Q: What does rSCAN give for gamma-N₄Si₃ (remark: doubtful: it includes the strain energy of another functional's geometry)?
A: The energy per atom referenced to the P31c structure is 160.2 meV atom⁻¹.